When ScPtAs in F-43m is calculated with DFT (r2SCAN), the reflectance at a wavelength of 450 nm is 46 %, the reflectance at a wavelength of 550 nm is 45 %, the reflectance at a wavelength of 633 nm is 44 % and the reflectance at a wavelength of 650 nm is 44 %. We ran DFT (r2SCAN) on Ca6Ag5In in Cmmm and found that its reflectance at a wavelength of 450 nm is 42 %, its reflectance at a wavelength of 550 nm is 60 %, its reflectance at a wavelength of 633 nm is 66 % and its reflectance at a wavelength of 650 nm is 68 %. When Hf3Ru4P4 in Immm is calculated with DFT (r2SCAN), the reflectance at a wavelength of 450 nm is 46 %, the reflectance at a wavelength of 550 nm is 48 %, the reflectance at a wavelength of 633 nm is 50 % and the reflectance at a wavelength of 650 nm is 50 %. We ran DFT (r2SCAN) on CsNa3Hg in P21/m and found that its reflectance at a wavelength of 450 nm is 74 %, its reflectance at a wavelength of 550 nm is 73 %, its reflectance at a wavelength of 633 nm is 71 % and its reflectance at a wavelength of 650 nm is 71 %. When LaMn2P2 in I4/mmm is calculated with DFT (r2SCAN), the reflectance at a wavelength of 450 nm is 42 %, the reflectance at a wavelength of 550 nm is 43 %, the reflectance at a wavelength of 633 nm is 42 % and the reflectance at a wavelength of 650 nm is 42 %. When Ti5Mn3 in P4/mmm is calculated with DFT (r2SCAN), the reflectance at a wavelength of 450 nm is 53 %, the reflectance at a wavelength of 550 nm is 53 %, the reflectance at a wavelength of 633 nm is 54 % and the reflectance at a wavelength of 650 nm is 55 %. We ran DFT (r2SCAN) on Ba2Au7Bi in P-4m2 and found that its reflectance at a wavelength of 450 nm is 44 %, its reflectance at a wavelength of 550 nm is 51 %, its reflectance at a wavelength of 633 nm is 57 % and its reflectance at a wavelength of 650 nm is 59 %. When SrRu2B2 in I4/mmm is calculated with DFT (r2SCAN), the reflectance at a wavelength of 450 nm is 34 %, the reflectance at a wavelength of 550 nm is 37 %, the reflectance at a wavelength of 633 nm is 35 % and the reflectance at a wavelength of 650 nm is 35 %. When TaRu3Si2 in P4/mmm is calculated with DFT (r2SCAN), the reflectance at a wavelength of 450 nm is 45 %, the reflectance at a wavelength of 550 nm is 47 %, the reflectance at a wavelength of 633 nm is 42 % and the reflectance at a wavelength of 650 nm is 40 %. When La2Cu4AgGa3 in P-4m2 is calculated with DFT (r2SCAN), the reflectance at a wavelength of 450 nm is 49 %, the reflectance at a wavelength of 550 nm is 55 %, the reflectance at a wavelength of 633 nm is 63 % and the reflectance at a wavelength of 650 nm is 63 %. When Sr2Ag3In6 in P-62m is calculated with DFT (r2SCAN), the reflectance at a wavelength of 450 nm is 58 %, the reflectance at a wavelength of 550 nm is 64 %, the reflectance at a wavelength of 633 nm is 63 % and the reflectance at a wavelength of 650 nm is 63 %. We ran DFT (r2SCAN) on MoIrZn2 in P4mm and found that its reflectance at a wavelength of 450 nm is 55 %, its reflectance at a wavelength of 550 nm is 55 %, its reflectance at a wavelength of 633 nm is 54 % and its reflectance at a wavelength of 650 nm is 54 %. When SrMg2Cu2 in C2/m is calculated with DFT (r2SCAN), the reflectance at a wavelength of 450 nm is 59 %, the reflectance at a wavelength of 550 nm is 72 %, the reflectance at a wavelength of 633 nm is 77 % and the reflectance at a wavelength of 650 nm is 78 %. When BaAuTe2 in I-42d is calculated with r2SCAN+rVV10, the reflectance at a wavelength of 450 nm is 29 %, the reflectance at a wavelength of 550 nm is 31 %, the reflectance at a wavelength of 633 nm is 28 % and the reflectance at a wavelength of 650 nm is 29 %. We ran DFT (r2SCAN) on La6RhAg5 in Cmmm and found that its reflectance at a wavelength of 450 nm is 48 %, its reflectance at a wavelength of 550 nm is 53 %, its reflectance at a wavelength of 633 nm is 46 % and its reflectance at a wavelength of 650 nm is 46 %. When ErGa3 in Pm-3m is calculated with DFT (r2SCAN), the reflectance at a wavelength of 450 nm is 72 %, the reflectance at a wavelength of 550 nm is 71 %, the reflectance at a wavelength of 633 nm is 69 % and the reflectance at a wavelength of 650 nm is 69 %. When Sc3PS2 in P-3m1 is calculated with DFT (r2SCAN), the reflectance at a wavelength of 450 nm is 25 %, the reflectance at a wavelength of 550 nm is 17 %, the reflectance at a wavelength of 633 nm is 14 % and the reflectance at a wavelength of 650 nm is 16 %. When Ag2CuSbS4 in I-42m is calculated with DFT (r2SCAN), the reflectance at a wavelength of 450 nm is 26 %, the reflectance at a wavelength of 550 nm is 20 %, the reflectance at a wavelength of 633 nm is 18 % and the reflectance at a wavelength of 650 nm is 18 %. When RbPb2F7 in Cmmm is calculated with DFT (r2SCAN), the reflectance at a wavelength of 450 nm is 3 %, the reflectance at a wavelength of 550 nm is 2 %, the reflectance at a wavelength of 633 nm is 24 % and the reflectance at a wavelength of 650 nm is 27 %. When AgZn2Al in Pmm2 is calculated with DFT (r2SCAN), the reflectance at a wavelength of 450 nm is 80 %, the reflectance at a wavelength of 550 nm is 79 %, the reflectance at a wavelength of 633 nm is 78 % and the reflectance at a wavelength of 650 nm is 78 %. When Co2AuGe4 in R-3m is calculated with DFT (r2SCAN), the reflectance at a wavelength of 450 nm is 51 %, the reflectance at a wavelength of 550 nm is 50 %, the reflectance at a wavelength of 633 nm is 52 % and the reflectance at a wavelength of 650 nm is 53 %. We ran DFT (r2SCAN) on PaRuIn in C2/m and found that its reflectance at a wavelength of 450 nm is 50 %, its reflectance at a wavelength of 550 nm is 48 %, its reflectance at a wavelength of 633 nm is 50 % and its reflectance at a wavelength of 650 nm is 52 %. We ran DFT (r2SCAN) on Ti2Co2Pt in P4/mbm and found that its reflectance at a wavelength of 450 nm is 57 %, its reflectance at a wavelength of 550 nm is 54 %, its reflectance at a wavelength of 633 nm is 55 % and its reflectance at a wavelength of 650 nm is 55 %. We ran DFT (r2SCAN) on BaZr5N7 in Cmcm and found that its reflectance at a wavelength of 450 nm is 30 %, its reflectance at a wavelength of 550 nm is 23 %, its reflectance at a wavelength of 633 nm is 19 % and its reflectance at a wavelength of 650 nm is 19 %.